1. hexagonal PdNiSi in No. 189: r2SCAN (remark: doubtful) aggregate Young's modulus Y (VRH) 122.5 GPa